[HSE06] Ca2ZrPd9 [P4/mmm], neutral Pd vacancy (site 2 of 4), 24-atom cell, from the pure elements (remark: doubtful: it includes the strain energy of another functional's geometry): defect formation energy = 1.02 eV
[r2SCAN+D3(BJ)] Hf2TaMoSi2 [Pmn21], neutral Hf vacancy (9-fold site), 24-atom cell, from the pure elements: defect formation energy = 5.38 eV
[PET-OMat-S (machine-learned potential)] ZrTa2WC4 [I-4m2], neutral point defect V(W), 32-atom supercell, referenced to the pure elements: defect formation energy = 2.19 eV
[r2SCAN+rVV10] Zr5TiN6 [P-3m1], neutral point defect V(N) (site 2 of 3), 36-atom supercell, referenced to the pure elements: defect formation energy = 3.36 eV
[LDA] Sb6STe8 [Cm], neutral point defect V(Te) (site 5 of 5), 30-atom supercell, referenced to the pure elements (remark: doubtful: it includes the strain energy of another functional's geometry): defect formation energy = 1.86 eV
[HSE06] CaNi4Al8 [C2/m], neutral point defect V(Ni), 26-atom supercell, referenced to the pure elements (remark: doubtful: it includes the strain energy of another functional's geometry): defect formation energy = 2.33 eV
[LDA] ordered In0.75Al0.25P0.25Sb0.75 [Pmm2], neutral point defect P(i), 32-atom supercell, referenced to the pure elements (remark: doubtful: it includes the strain energy of another functional's geometry): defect formation energy = 1.45 eV
[PBEsol] YAu4Sn [P4/mmm], neutral point defect V(Sn), 24-atom supercell, referenced to the pure elements: defect formation energy = 1.35 eV